[PBEsol] NaAu4Bi2 (space group R-3m): volume = 22.6 Å³ per atom
[PBEsol] InGaAsSb (space group C2/m): volume = 22.5 Å³ per atom
[PW91] Cs₃Rb intermetallic (space group Fm-3m): volume = 80.9 Å³ per atom
[PBEsol] bismuth tantalum niobium oxide Bi₂TaNbO₈ (space group Pm): volume = 13.9 Å³ per atom
[PET-OMAD-S (machine-learned potential)] La₂NP (space group R-3m), (0001) plane strained biaxially by +1%: volume = 22.4 Å³ per atom
[PET-OMAD-S (machine-learned potential)] Cu₂NI (space group I-4m2), at 2 GPa: volume = 18.9 Å³ per atom
[GFN1-xTB (tight binding)] GeCSi₆ (space group R3), (0001) plane strained biaxially by -3%: volume = 17.1 Å³ per atom
[MACE-MPA-0 (machine-learned potential)] hafnium vanadium nitride HfV₃N₄ (space group Cmmm): volume = 9.4 Å³ per atom